Computed values

crystal, space group, case, method, remark, result
AlN, -, sheet, PBEsol, -, calculated lowest direct band-gap energy E_dir 3.667 eV
zinc tin nitride, #156, on the lattice of ZnGeN2, PBE, without LO-TO splitting, ω_max(Γ) 706 1/cm